Calculated properties

| Crystal | Case | Method | Bond length d(Ru-I) [Å] | Shortest Ru–O(water) distance [Å] | Ru–H2O bond length (max) [Å] |
|---|---|---|---|---|---|
| [RuI(H2O)5]²⁺(aq) | octahedral coordination, spin doublet | B3LYP-D4/C-PCM with no outer waters | 2.655 | 2.043 | 2.113 |